cubic NpAcRb₂O₆ (No. 225) by r²SCAN -> electron occupation of the 4p subshell per rubidium atom 5.9, mean energy of the filled rubidium 4p states measured from the valence band edge -9.43 eV, electron occupation of the 6d subshell per actinium atom 1.1, mean energy of the filled actinium 6d states measured from the valence band edge -2.41 eV, electron occupation of the 5f subshell per actinium atom 0.5, mean energy of the filled actinium 5f states measured from the valence band edge -1.89 eV
monoclinic C₁₁H₉N₅O (No. 4) by r2SCAN+rVV10 -> electron occupation of the 2p subshell per carbon atom 2.6, mean energy of the filled carbon 2p states measured from the valence band edge -5.33 eV, electron occupation of the 1s subshell per hydrogen atom 0.7, mean energy of the filled hydrogen 1s states measured from the valence band edge -6.27 eV, electron occupation of the 2p subshell per oxygen atom 4.7, mean energy of the filled oxygen 2p states measured from the valence band edge -3.21 eV
tetragonal CuPt₂B₂ (No. 139) by r²SCAN -> electron occupation of the 5d subshell per platinum atom 8.7, band center ε_5d − EF of occupied Pt states -4.88 eV, electron occupation of the 3d subshell per copper atom 9.7, band center ε_3d − EF of occupied Cu states -2.63 eV, electron occupation of the 2p subshell per boron atom 2.4, band center ε_2p − EF of occupied B states -5.83 eV
YIrPdSi2 (I-4m2) by r²SCAN -> electron occupation of the 4d subshell per yttrium atom 2.1, band center ε_4d − EF of occupied Y states -3.03 eV, electron occupation of the 5d subshell per iridium atom 8.1, band center ε_5d − EF of occupied Ir states -3.56 eV, electron occupation of the 4d subshell per palladium atom 9.2, band center ε_4d − EF of occupied Pd states -4.52 eV
monoclinic Ga₃TlK₂I₆ (No. 12) by r2SCAN+rVV10 -> electron occupation of the 3p subshell per potassium atom 6.0, mean energy of the filled potassium 3p states measured from the valence band edge -13.51 eV, electron occupation of the 6s subshell per thallium atom 2.0, mean energy of the filled thallium 6s states measured from the valence band edge -4.42 eV, electron occupation of the 6p subshell per thallium atom 1.0, electron occupation of the 4s subshell per gallium atom 2.0
tetragonal CuBaSb (No. 109) by r2SCAN+rVV10 -> electron occupation of the 5p subshell per barium atom 6.0, mean energy of the filled barium 5p states measured from the valence band edge -13.46 eV, electron occupation of the 3d subshell per copper atom 9.8, mean energy of the filled copper 3d states measured from the valence band edge -2.64 eV, electron occupation of the 5s subshell per antimony atom 1.7, mean energy of the filled antimony 5s states measured from the valence band edge -8.96 eV
rhombohedral ScNi₂AsO₆ (No. 146) by r2SCAN+U -> electron occupation of the 4p subshell per arsenic atom 1.1, mean energy of the filled arsenic 4p states measured from the valence band edge -5.99 eV, electron occupation of the 2p subshell per oxygen atom 5.1, mean energy of the filled oxygen 2p states measured from the valence band edge -3.18 eV
orthorhombic Ga₅PdBa₂ (No. 63) by r²SCAN -> electron occupation of the 4p subshell per gallium atom 2.2, band center ε_4p − EF of occupied Ga states -2.71 eV
rhombohedral ReTm₆O₁₂ (No. 148) by r²SCAN -> electron occupation of the 5d subshell per thulium atom 1.2, mean energy of the filled thulium 5d states measured from the valence band edge -4.20 eV, electron occupation of the 5d subshell per rhenium atom 4.0, mean energy of the filled rhenium 5d states measured from the valence band edge -5.97 eV, electron occupation of the 2p subshell per oxygen atom 4.9, mean energy of the filled oxygen 2p states measured from the valence band edge -3.75 eV
tetragonal CrNiAsO₆ (No. 102) by r2SCAN+U -> electron occupation of the 4p subshell per arsenic atom 1.1, band center ε_4p − EF of occupied As states -6.51 eV, electron occupation of the 2p subshell per oxygen atom 4.9, band center ε_2p − EF of occupied O states -3.71 eV
LaRh2Ga (R-3m) by r²SCAN -> electron occupation of the 5d subshell per lanthanum atom 2.0, band center ε_5d − EF of occupied La states -2.28 eV, electron occupation of the 4f subshell per lanthanum atom 0.2, band center ε_4f − EF of occupied La states -1.58 eV, electron occupation of the 4d subshell per rhodium atom 8.4, band center ε_4d − EF of occupied Rh states -2.08 eV
tetragonal Ta₂BaCs₂O₇ (No. 139) by r²SCAN -> electron occupation of the 2p subshell per oxygen atom 5.0, mean energy of the filled oxygen 2p states measured from the valence band edge -2.03 eV